First-principles data

With DFT-PBEsol, we obtain for w-MgS with a 180° domain wall on (21$\bar{3}$0) (IDB* with kinks 2.5 u.c. apart, migration step = shift of the existing kinks, +3% biaxial strain ⊥ c) (remark: not checked against measurements) a wall energy of 67.4 mJ/m², a barrier for the whole wall to move one step of 36.3 mJ/m² and a change in polarization across the wall of 91.9 μC/cm².